DFT results

zinc-blende GaBi(110) surface, 4.5 Å slab by MACE-MPA-0 (machine-learned potential) → surface energy per unit area 0.3 J/m^2
HfZrN2 [I41/amd], (001) surface, 9.0 Å film by PBE (remark: doubtful: it includes the strain energy of another functional's geometry) → surface energy per unit area 1.4 J/m^2
hexagonal YSeH(11-20) surface [P-6m2], 9.5 Å slab by PET-MAD-S 1.6 (machine-learned potential) → surface energy per unit area 1.1 J/m^2
rhombohedral ordered In0.8Ga0.2P0.4As0.6(11-20) surface [R3m], 8.4 Å slab by PBE+D3 (remark: doubtful: it includes the strain energy of another functional's geometry) → surface energy per unit area 0.6 J/m^2
tetragonal NaYAgIn(110) surface [P4mm], 10.3 Å slab by PBE → surface energy per unit area 0.6 J/m^2
Heusler LiPd2Ge [Fm-3m], (110) surface, 6.4 Å film by PET-OMAD-S (machine-learned potential) → surface energy per unit area 0.9 J/m^2
tetragonal WSi2(110) surface, 9.1 Å slab by PBE → surface energy per unit area 2.2 J/m^2
orthorhombic HfTa2Ge2Si4(001) surface [C222], 13.4 Å slab by WC (remark: doubtful: it includes the strain energy of another functional's geometry) → surface energy per unit area 2.7 J/m^2
Ga2PAs [C2/m], (001) surface, 20.0 Å film by PBEsol → surface energy per unit area 1.0 J/m^2
α-ThSi2-type SrSi2(100) surface, 4.4 Å slab by rev-vdW-DF2 (remark: doubtful: it includes the strain energy of another functional's geometry) → surface energy per unit area 1.0 J/m^2
tetragonal WPt(110) surface [P4/mmm], 11.6 Å slab by PET-MAD-S 1.6 (machine-learned potential) → surface energy per unit area 3.0 J/m^2
AlN(10-10) surface, 5.4 Å slab by PBE+D3(BJ) (remark: doubtful: it includes the strain energy of another functional's geometry) → surface energy per unit area 2.4 J/m^2